DFT results

* Ta5Ge (P2/m): PBEsol lattice parameter along the a axis 4.463 Å, b 3.437 Å, unit-cell edge length c 7.063 Å, ρ_calc 15.78 g/cm^3, mean nearest-neighbor separation 2.790 Å, average distance from Ge to its 14 nearest neighbors 2.988 Å
* Mg2NiAl3 (P63/mmc): LDA theoretical bandgap 0.00 eV
* 3R-NbSe2: PBEsol+DMFT maximum long-time d-shell magnetic moment in the paramagnetic phase 0.277 μ_B, largest equal-time local magnetic moment of any d shell 1.712 μ_B, mass enhancement m*/m 1.195
* YRuCu (Imma), -1% biaxial strain in the (001) plane: PBEsol (remark: without LO-TO splitting) maximum zone-center phonon frequency (no LO-TO splitting) 272 cm⁻¹
* BaNi2As2 (P-3m1): r2SCAN cell volume per atom 20.6 Å3/atom
* Mo3S4SeTe (Cm): r2SCANh theoretical bandgap 1.38 eV
* Ba3Hf2O7 (I4/mmm): evGW0@r2SCAN theoretical bandgap 5.03 eV
* Au2Cu3In (P-6m2), in the Au2Ag3In lattice: HSE06 (remark: doubtful: a control may not isolate what it is meant to, or may not be quite as described) electronic density of states near the Fermi level (within about 0.2 eV) 0.266 states/eV per atom
* Mn4Pd4BiSb3 (P-43m): PBEsol cell volume per atom 19.5 Å3/atom
* CaZnAl (Imma): r2SCAN ρ_calc 3.624 g/cm^3, mean nearest-neighbor separation 2.929 Å, lattice parameter along the a axis 5.559 Å, b 5.594 Å, unit-cell edge length c 7.804 Å, average distance from the Ca site to its 16 nearest neighbors 3.294 Å
* Cs4TlF5 (I4): r2SCAN+D4 heat of formation -2.68 eV/atom
* In3Ga2AlN6 (P3m1): r2SCAN+SOC (remark: doubtful: it includes the strain energy of another functional's geometry) heat of formation -0.44 eV/atom